## Pd$_{4}$Cu$_{3}$Ga$_{2}$ [P-3m1, #164], (10-10)-oriented surface, 7.2-Å-thick slab
HSE results
density of states within about 0.2 eV of the Fermi level: 0.256 states/eV per atom

## Ta$_{2}$NbWC$_{3}$ [R3m, #160], (11-20)-oriented surface, 4.6-Å-thick slab
vdW-DF-cx results
density of states within about 0.2 eV of the Fermi level: 0.463 states/eV per atom

## YAuSi [P-62m, #189]
TM results
density of states within about 0.2 eV of the Fermi level: 0.187 states/eV per atom

## TiNb$_{5}$ [Cmmm, #65], (100)-oriented surface, 4.6-Å-thick slab
r²SCAN results
density of states within about 0.2 eV of the Fermi level: 1.381 states/eV per atom

## Ta$_{5}$Mo [Cmmm, #65], (010)-oriented surface, 13.8-Å-thick slab
HISS results
density of states within about 0.2 eV of the Fermi level: 0.987 states/eV per atom

## La$_{5}$CS$_{4}$ [I4/m, #87], (110)-oriented surface, 12.9-Å-thick slab
HSE results
density of states within about 0.2 eV of the Fermi level: 0.352 states/eV per atom

## HfZrZn4 [Immm], (100) surface, 6.4 Å film
GGA-PBEsol results
density of states within about 0.2 eV of the Fermi level: 1.102 states/eV per atom

## CoCu$_{8}$ [I4/mmm, #139], (001)-oriented surface, 7.1-Å-thick slab
vdW-DF-C09 results
density of states within about 0.2 eV of the Fermi level: 0.703 states/eV per atom
spin polarisation near the Fermi level: -51.68 %
largest spin moment on one atom: 1.661 μB